Compound  Space group  System  Functional  Result
MgCd2Zn2S5  #160  -  r2SCAN  electron band mass 0.20 m0
Si2Se3  #166  lattice parameters set to Ge2Se3 values  r²SCAN+rVV10  lowest optical phonon frequency at Γ (imaginary shown as negative) 39.05 cm^-1